HSE06 hybrid DFT gives YHf2Rh3 in P4/mmm, #123 a formation energy of -1.05 eV per atom. r²SCAN+rVV10 gives MgRhZn in Amm2, #38 (remark: doubtful: it includes the strain energy of another functional's geometry) a formation energy of -0.44 eV per atom.